Simulation summary

Crystal, Theory, Interband ε2 (3 eV), Interband ε2 (5 eV)
quadruple perovskite NaCu3V4O12, DFT (r2SCAN), 6.3, 5.2